DFT results

A 2D form of In₃GaTe₄ (Pm) (3-layer slab) was studied in r2SCAN+D3(BJ), where its hole effective mass m_h* harmonically averaged over directions equals 1.241 m_0.